First-principles data

PtSn3S8 (R-3m) by HSE06 => calculated Eg (direct) 2.00 eV, calculated fundamental gap including spin–orbit effects 1.91 eV, calculated lowest direct energy gap with spin–orbit effects 1.96 eV